First-principles data

AuCu2Pd3Pt2 [C2/m], +2.4% uniaxial strain along [010] | r2SCAN | longest distance from Pd to its first shell of neighbours 2.770 Å | mean transverse strain -0.905 %
Ag2PdSe [Cmcm], -0.75% biaxial strain in the (001) plane | r2SCAN | longest distance from Pd to its first shell of neighbours 2.434 Å | strain normal to the (001) plane 1.108 %
Co4Fe3Pd [Pm], +0.75% biaxial strain in the (001) plane | PBEsol | longest distance from Pd to its first shell of neighbours 3.006 Å | strain normal to the (001) plane -1.145 %
As2CaCePd2 [Pmma], -0.8% uniaxial strain along [001] | PBEsol | longest distance from Pd to its first shell of neighbours 2.489 Å | mean transverse strain 0.331 %
CoPd2Sn4 [C2/m], -1.5% biaxial strain in the (001) plane | r2SCAN | longest distance from Pd to its first shell of neighbours 3.349 Å | strain normal to the (001) plane 2.073 %
PdHF6 [C2/m], -0.75% biaxial strain in the (001) plane | r²SCAN+D3(BJ) | longest distance from Pd to its first shell of neighbours 1.938 Å | strain normal to the (001) plane 0.239 %
C6H12N2PdS4 [P-1], at 3 GPa | HSE06+D3 | longest distance from Pd to its first shell of neighbours 2.323 Å | change in volume -15.21 %
Ag2BaPd [Cmcm], +0.8% biaxial strain in the (100) plane | r2SCAN | longest distance from Pd to its first shell of neighbours 3.334 Å | strain normal to the (100) plane -0.585 %